{"compound": "TiRhCu4", "space_group": "F-43m", "method": "HSE", "E_f [eV atom⁻¹]": -0.15}
{"compound": "In₄N₃P", "space_group": "Cm", "method": "r²SCAN", "E_f [eV atom⁻¹]": -0.02}
{"compound": "Cu₂In₂STe₃", "space_group": "C2", "method": "MS1", "E_f [eV atom⁻¹]": -0.30}
{"compound": "MgMoN2", "space_group": "P63/mmc", "method": "optB88-vdW", "remark": "doubtful: it includes the strain energy of another functional's geometry", "E_f [eV atom⁻¹]": -1.31}